First-principles data

With r²SCAN on r²SCAN+rVV10 geometries, we obtain for a C atom (in C4H12N2Sn; bonded to 3 H and N; C-N 1.44 Å) of the adsorbed product of the step O-Sn(NMe2)3* + H → O-Sn(NMe2)2* + HNMe2 (earlier: Sn(NMe2)4 binds at O-H and loses NMe2 as HNMe2) on α-cristobalite SiO2(101) with 4.9 single silanols per nm² (coverage 0.61 per nm²) (remark: the product may have lower forms) a Bader charge on C in the ground state of 0.36 e, a Bader charge of C with the core hole (hole charge included) of -0.73 e and a gain in QTAIM electron population of the adsorbate due to the core hole (exaggerates the charge transfer) of 0.14. With r²SCAN, we obtain for an O atom (neighbours Ga at 1.87 Å (which has 5 O), Zn at 1.92 Å (4 O), Zn at 1.96 Å (4 O); 2.66 Å from the defect) at an O vacancy holding two H (charge +1; as two H on metals; the missing O was bonded to 1 Ga and 2 Zn; nearest metals Zn at 1.7 Å, Zn at 2.6 Å, Ga at 3.5 Å, Zn at 3.5 Å and Zn at 3.5 Å) in a-InGaZnO4 (remark: a learned potential made the glass; this form is never the stable one in HSE06) a Fermi contact coupling A_iso of ¹⁷O of -32.9 MHz, a smallest-magnitude ¹⁷O A-tensor principal component of -19.6 MHz, a principal ¹⁷O HFCC (middle in magnitude) of -19.7 MHz and a largest-magnitude ¹⁷O A-tensor principal component of -59.3 MHz. With RPBE at r²SCAN's lattice, we obtain for a pair made of a Ge substitutional and a N substitutional in diamond cubic silicon (trigonal C_3v center, charge q = 0) an average N–Si bond length (3 bonds of the defect N, 64-site supercell, single k-point) of 1.876 Å. Calculations on vanadium (V, which isn't a vacancy) on In's site in bixbyite In2O3 [Ia-3] (on the In site with 6 O neighbours at a mean 2.19 Å, net spin 1 μB at charge +1 and 2 μB at charge 0) with r²SCAN (remark: one charge would lose its carrier to a band) yield a configuration-coordinate difference ΔQ between the q = +1 and q = 0 equilibrium geometries of 1.71 amu^½ Å and a maximum ionic displacement between the +1 and 0 charge states of 0.20 Å.